amorphous SiO₂ surface with an OH density of 4.1 nm⁻², reaction O-H* + WCl5 → O-WCl4* + HCl at a full inhibitor layer of bis(dimethylamino)dimethylsilane (bound by SiMe2(NMe2)2 + H* → SiC4H12N* + C2H7N; 2.1 per nm²), 1.45 nm² surface unit cell, gas-phase pressure of 10 Pa / transition-state theory on r2SCAN+rVV10 (remark: not checked against measurements; an unconfirmed saddle; one patch of a glass that a learned potential made; the slab has a lower form; with estimated vibrations) / k_B T² d ln k/dT for the reaction from the adsorbed state at 400 °C 1.13 eV / log10 of the prefactor of the reaction from the adsorbed state in s⁻¹ at 400 °C 13.2 / log10 of the rate constant from the adsorbed state in s⁻¹ at 400 °C 4.8 / log10 of the reverse rate constant in s⁻¹ at 400 °C 11.5 / decadic logarithm of the reaction probability per incident molecule at 400 °C -4.9
bare TiN(100), reaction [CH3O]* + Hf(NMe2)4 → NMe2* + [CH3O]Hf(NMe2)3 (Hf(NMe2)4 = tetrakis(dimethylamido)hafnium) at a full inhibitor layer of trimethoxy(propyl)silane (bound by Si(nPr)(OMe)3 → SiC5H13O2* + CH3O*; 1.7 per nm²), less one molecule per cell,, 1.78 nm² cell, gas at 10 Pa / transition-state theory on optB88-vdW//r2SCAN+rVV10 (remark: not checked against measurements; from a constrained structure, not a true saddle; its electronic state is in doubt; the constraint may raise the top; the products lie above the transition state; with estimated vibrations) / k_B T² d ln k/dT for the reaction from the adsorbed state at 250 °C 0.44 eV / log10 of the rate constant from the adsorbed state in s⁻¹ at 250 °C 3.5 / decadic logarithm of the reaction probability per incident molecule at 250 °C -4.3
pristine W(110), reaction Ru(chd)(CO)3 → Ru(chd)(CO)2* + CO* (Ru(chd)(CO)3 = tricarbonyl(1,3-cyclohexadiene)ruthenium), 1.13 nm² surface unit cell, gas-phase pressure of 10 Pa / transition-state theory on r2SCAN+rVV10 (remark: this method missed its lab check on sticking probabilities) / k_B T² d ln k/dT for the reaction from the adsorbed state at 250 °C 0.38 eV / log10 of the prefactor of the reaction from the adsorbed state in s⁻¹ at 250 °C 13.2 / log10 of the rate constant from the adsorbed state in s⁻¹ at 250 °C 9.6 / log10 of the reverse rate constant in s⁻¹ at 250 °C 6.1 / log₁₀ of the forward reaction rate per surface site (s⁻¹) at 250 °C, back reaction ignored 4.2
amorphous HfO₂ surface with an OH density of 6.7 nm⁻², reaction HfCl4 → HfCl3* + Cl* at a full inhibitor layer of trimethoxy(propyl)silane (bound by Si(nPr)(OMe)3 + H* → SiC5H13O2* + CH4O; 2.5 per nm²), 1.19 nm² surface unit cell, gas-phase pressure of 10 Pa / transition-state theory on ωB97M-V//r2SCAN+rVV10 (remark: not checked against measurements; from a constrained structure, not a true saddle; one patch of a glass that a learned potential made; the top may be a constrained point on the way into the layer; with estimated vibrations) / k_B T² d ln k/dT for the reaction from the adsorbed state at 250 °C 0.66 eV / log10 of the rate constant from the adsorbed state in s⁻¹ at 250 °C 7.1 / log₁₀ of the forward reaction rate per surface site (s⁻¹) at 250 °C, back reaction ignored 4.1
hydroxylated m-ZrO₂(1̄11), bridging OH coverage 4.5 nm⁻², reaction [C4H8O]H* + HfCl4 → [C4H8O]HfCl3* + HCl at a full inhibitor layer of butanal (bound by butanal + H* → C4H9O*; 3.0 per nm²), 1.33 nm² surface unit cell, gas-phase pressure of 10 Pa / transition-state theory on ωB97M-V//r2SCAN+rVV10 (remark: not checked against measurements; an unconfirmed saddle; with estimated vibrations) / k_B T² d ln k/dT for the reaction from the adsorbed state at 250 °C 0.37 eV / log10 of the rate constant from the adsorbed state in s⁻¹ at 250 °C 9.5 / decadic logarithm of the reaction probability per incident molecule at 250 °C 0.0
a-Si₃N₄ surface bearing 4.3 NH₂ groups and 4.3 NH groups per nm², reaction N-H* + PH2(tBu) → N-PH(tBu)* + H2 (PH2(tBu) = (tert-butyl)phosphine), 1.16 nm² surface unit cell, gas-phase pressure of 10 Pa / transition-state theory on r2SCAN+rVV10 (remark: this method missed its lab check on sticking probabilities; its edge-sharing tetrahedra may be unusually reactive; one patch of a glass that a learned potential made; the slab has a lower form; with estimated vibrations) / k_B T² d ln k/dT for the reaction from the adsorbed state at 250 °C 2.23 eV / log10 of the prefactor of the reaction from the adsorbed state in s⁻¹ at 250 °C 10.8 / log10 of the rate constant from the adsorbed state in s⁻¹ at 250 °C -10.7 / log10 of the reverse rate constant in s⁻¹ at 250 °C -5.5 / decadic logarithm of the reaction probability per incident molecule at 250 °C -22.8
pristine Cu(111), reaction [C5H7O2]* + HfCpCl3 → Cl* + [C5H7O2]Hf(C5H5)Cl2* (HfCpCl3 = trichloro(cyclopentadienyl)hafnium) at a full inhibitor layer of acetylacetone (enol) (bound by Hacac → C5H7O2* + ½ H2; 2.7 per nm²), 1.48 nm² surface unit cell, gas-phase pressure of 10 Pa / transition-state theory on rev-vdW-DF2//r2SCAN+rVV10 (remark: not checked against measurements; from a constrained structure, not a true saddle; the top may be a constrained point on the way into the layer; with estimated vibrations) / k_B T² d ln k/dT for the reaction from the adsorbed state at 250 °C 0.79 eV / log10 of the rate constant from the adsorbed state in s⁻¹ at 250 °C 4.8 / decadic logarithm of the reaction probability per incident molecule at 250 °C -8.5
2×1-reconstructed Si(100) with both atoms of each dimer terminated by one H apiece, reaction Ru(PhEt)(Et-chd) → Ru(PhEt)* + Et-chd (Ru(PhEt)(Et-chd) = (1-ethyl-1,4-cyclohexadiene)(ethylbenzene)ruthenium), 1.18 nm² surface unit cell, gas-phase pressure of 10 Pa / transition-state theory on rev-vdW-DF2//r2SCAN+rVV10 (remark: this method missed its lab check on sticking probabilities; a lower path may exist; from a constrained structure, not a true saddle; with estimated vibrations) / k_B T² d ln k/dT for the reaction from the adsorbed state at 250 °C 0.46 eV / log10 of the rate constant from the adsorbed state in s⁻¹ at 250 °C 6.0 / decadic logarithm of the reaction probability per incident molecule at 250 °C -7.4
pristine Mo(110), reaction Mo(NtBu)2(NMe2)2 → Mo(NtBu)2(NMe2)* + NMe2* (Mo(NtBu)2(NMe2)2 = bis(tert-butylimido)bis(dimethylamido)molybdenum) at a full inhibitor layer of 3-hexyne (bound by hexyne → C6H9* + ½ H2; 3.3 per nm²), less one molecule per cell,, 1.54 nm² surface unit cell, gas-phase pressure of 10 Pa / transition-state theory on optB88-vdW//r2SCAN+rVV10 (remark: not checked against measurements; from a constrained structure, not a true saddle; with estimated vibrations) / k_B T² d ln k/dT for the reaction from the adsorbed state at 250 °C 3.06 eV / log10 of the rate constant from the adsorbed state in s⁻¹ at 250 °C -21.0 / decadic logarithm of the reaction probability per incident molecule at 250 °C -30.5
bare Ru(0001), reaction Ru(EtCp)2 → C14H17Ru* + H* (by C-H scission; Ru(EtCp)2 = bis(ethylcyclopentadienyl)ruthenium) at a full inhibitor layer of benzotriazole (bound by benzotriazole → C6H5N3*; 1.9 per nm²), less one molecule per cell,, 1.57 nm² cell, gas at 10 Pa / transition-state theory on optB88-vdW//r2SCAN+rVV10 (remark: not checked against measurements; with estimated vibrations) / k_B T² d ln k/dT for the reaction from the adsorbed state at 250 °C 0.15 eV / log10 of the rate constant from the adsorbed state in s⁻¹ at 250 °C 11.6 / log10 of the reverse rate constant in s⁻¹ at 250 °C 7.0 / decadic logarithm of the reaction probability per incident molecule at 250 °C 0.0
amorphous Al2O3 with 7.2 OH per nm², reaction O-H* + GaMe3 → O-GaMe2* + CH4 (GaMe3 = trimethylgallium), 1.11 nm² cell, gas at 10 Pa / transition-state theory on HSE06-D3(BJ)//r2SCAN+rVV10 (remark: r2SCAN+rVV10 missed its lab check on sticking probabilities; includes a surface proton's move; one patch of a glass that a learned potential made; the slab has a lower form) / k_B T² d ln k/dT for the reaction from the adsorbed state at 250 °C 0.46 eV / log10 of the rate constant from the adsorbed state in s⁻¹ at 250 °C 8.5
OH-terminated a-WO₃ (4.1 OH/nm²) as a model for tungsten native oxide, reaction Ru(C6H6)(chd) → Ru(C6H6)* + chd (Ru(C6H6)(chd) = (benzene)(1,3-cyclohexadiene)ruthenium), 1.46 nm² surface unit cell, gas-phase pressure of 10 Pa / transition-state theory on HSE06-D3(BJ)//r2SCAN+rVV10 (remark: r2SCAN+rVV10 missed its lab check on sticking probabilities; a lower path may exist; from a constrained structure, not a true saddle; its electronic state is in doubt; may be too low, as electrons probably enter the slab's coarsely sampled conduction band; one patch of a glass that a learned potential made; with estimated vibrations) / k_B T² d ln k/dT for the reaction from the adsorbed state at 250 °C 1.50 eV / log10 of the rate constant from the adsorbed state in s⁻¹ at 250 °C -1.7 / decadic logarithm of the reaction probability per incident molecule at 250 °C -12.2
amorphous InGaZnO₄ surface with an OH density of 6.9 nm⁻², reaction [C4H9S]* + MoO2Cl2 → Cl* + [C4H9S]MoO2Cl at a full inhibitor layer of butanethiol (bound by BuSH + OH* → C4H9S* + H2O; 5.2 per nm²), 1.16 nm² surface unit cell, gas-phase pressure of 10 Pa / transition-state theory on r2SCAN+rVV10 (remark: not checked against measurements; from a constrained structure, not a true saddle; one patch of a glass that a learned potential made; the slab has a lower form; the top may be a constrained point on the way into the layer; with estimated vibrations) / k_B T² d ln k/dT for the reaction from the adsorbed state at 400 °C 0.33 eV / log10 of the prefactor of the reaction from the adsorbed state in s⁻¹ at 400 °C 12.2 / log10 of the rate constant from the adsorbed state in s⁻¹ at 400 °C 9.7 / log10 of the reverse rate constant in s⁻¹ at 400 °C 8.0 / decadic logarithm of the reaction probability per incident molecule at 400 °C -4.5
AlN(0001) slab in which three of every four top aluminum atoms carry NH₂ and the fourth carries NH₃, reaction N-H* + HfCp2Cl2 → N-Hf(C5H5)2Cl* + HCl (HfCp2Cl2 = dichlorobis(cyclopentadienyl)hafnium), 1.00 nm² surface unit cell, gas-phase pressure of 10 Pa / transition-state theory on rev-vdW-DF2//r2SCAN+rVV10 (remark: this method missed its lab check on sticking probabilities; a higher saddle may lie on the way; an upper limit; the polar slab has an unscreened field) / k_B T² d ln k/dT for the reaction from the adsorbed state at 250 °C 1.71 eV / log10 of the rate constant from the adsorbed state in s⁻¹ at 250 °C -4.1 / decadic logarithm of the reaction probability per incident molecule at 250 °C -17.5
amorphous TiO₂ surface with an OH density of 4.1 nm⁻², reaction O-H* + Ru(EtCp)2 → O-Ru(EtCp)* + EtCpH (Ru(EtCp)2 = bis(ethylcyclopentadienyl)ruthenium) at a full inhibitor layer of pyridine (bound by pyridine + H* → C5H6N*; 1.4 per nm²), less one molecule per cell,, 1.46 nm² surface unit cell, gas-phase pressure of 10 Pa / transition-state theory on HSE06-D3(BJ)//r2SCAN+rVV10 (remark: not checked against measurements; one patch of a glass that a learned potential made; with estimated vibrations) / k_B T² d ln k/dT for the reaction from the adsorbed state at 250 °C 1.91 eV / log10 of the rate constant from the adsorbed state in s⁻¹ at 250 °C -5.4 / log10 of the reverse rate constant in s⁻¹ at 250 °C 8.0 / −k_B d ln k_des/d(1/T) of the gaseous product at 250 °C 0.84 eV / base-10 logarithm of the product desorption rate constant in s⁻¹ at 250 °C 10.2 / decadic logarithm of the reaction probability per incident molecule at 250 °C -13.8
fully H-covered 4H-SiC(0001) with one adatom on each top Si site, reaction Si-H* + MoO2Cl2 → Si-(MoO2Cl2·H)*, 0.98 nm² surface unit cell, gas-phase pressure of 10 Pa / transition-state theory on optB88-vdW//r2SCAN+rVV10 (remark: r2SCAN+rVV10 missed its lab check on sticking probabilities; on the hexagonally stacked one of this polytype's two terraces) / k_B T² d ln k/dT for the reaction from the adsorbed state at 250 °C 1.14 eV / log10 of the rate constant from the adsorbed state in s⁻¹ at 250 °C 0.6 / log10 of the reverse rate constant in s⁻¹ at 250 °C -1.7 / log₁₀ of the forward reaction rate per surface site (s⁻¹) at 250 °C, back reaction ignored -8.7